orthorhombic CeZr2O6 (space group Pca21) was studied in r2SCAN, where its ΔH_f equals -3.69 eV/atom.
Within r2SCAN, orthorhombic LiSr2AgSb2 (space group Pmmn) is found to have a ΔH_f of -1.01 eV/atom.